Calculated properties

MoSb₂ (#58), at the lattice parameters of CrSb₂ / PBEsol / theoretical band gap: 0.00 eV